Q: What does hybrid DFT (HSE06) give for cubic NaCaCoH$_{6}$ (#216) (cell parameters taken from NaSrCoH$_{6}$)?
A: The average electron effective mass is 0.71 m_e.

Task: estimate the DFT (r2SCAN) result for hexagonal ZnTe (#181) (-2% biaxial strain parallel to (10-10)).
Answer: calculated electronic band gap 0.96 eV
Measurements on unstrained ZnTe (zinc blende, F-43m) find a band gap of 2.25 eV.

Q: What does DFT (PBEsol) give for AgCNS (C2/c) (-1.5% uniaxial strain along [100]) (remark: doubtful: it relaxed to a cell whose proportions differ from the given one's by over 8%)?
A: The harmonic average of the effective mass of holes over crystal directions is 1.047 m_e, the strain energy E$_{s}$ is 0.127 meV per atom and the uniaxial stress (+ tensile, − compressive) is -0.088 GPa.

Task: estimate the DFT-LDA result for ZrTiMoO6 (Cm).
Answer: largest local magnetic moment (spin contribution) 1.347 Bohr magnetons

Task: estimate the DFT (r2SCAN) result for orthorhombic Mg$_{3}$Au$_{2}$Zn (#65).
Answer: cell volume per atom 17.3 A^3/atom

Task: estimate the DFT (PBEsol) result for tetragonal Ti$_{8}$Ir$_{3}$Cu$_{5}$ (#99).
Answer: cell volume per atom 14.2 A^3/atom

Task: estimate the DFT-LDA result for L12 Cu3Au (Pm-3m).
Answer: Poisson's ratio (Voigt–Reuss–Hill average) 0.365, polycrystalline P-wave velocity 4.570 km s⁻¹, isotropic aggregate V$_{S}$ 2.109 km s⁻¹ and Debye temperature from elastic constants 305.3 K
As measured, it has a Debye temperature of 284 K.

Q: What does PET-OMAD-S (machine-learned potential) give for Y5P4Sb (R-3m)?
A: The bulk modulus K is 81 GPa.

Task: estimate the PBEsol+DMFT result for tetragonal BeMn$_{3}$Te$_{4}$ (#115) (+0.75% uniaxial deformation along [110]).
Answer: largest screened d-shell local moment in the paramagnetic phase 4.799 Bohr magnetons and largest instantaneous d-shell magnetic moment 4.820 Bohr magnetons

Task: estimate the SevenNet-0 (machine-learned potential) result for La6Co2Pt (P-31m) (remark: doubtful: it relaxed to a cell whose proportions differ from the given one's by over 8%).
Answer: ΔH$_{f}$ -0.29 eV atom⁻¹

Q: What does PET-OMAD-S (machine-learned potential) give for NbW4PtAl2 (Pm)?
A: The lowest Γ-point phonon frequency excluding acoustic modes (imaginary reported as negative) is 72.60 cm^-1.

Task: estimate the MACE-MPA-0 (machine-learned potential) result for orthorhombic Ti$_{5}$Si (#65).
Answer: cell volume per atom 16.1 A^3/atom